Compound & System & Functional & Remark & log10 of the equilibrium fractional coverage by the intact molecule at 250 °C, ignoring reactions \\
\hline
methylated amorphous SiO2 (a model of SiOCH), with 2.8 Si-CH3 and 1.4 OH per nm² & C6H6 adsorbed, 1.45 nm² cell, gas at 10 Pa & transition-state theory on ωB97M-V//r2SCAN+rVV10 & not checked against measurements; one patch of a glass that a learned potential made; the slab may have a lower form & -5.5 \\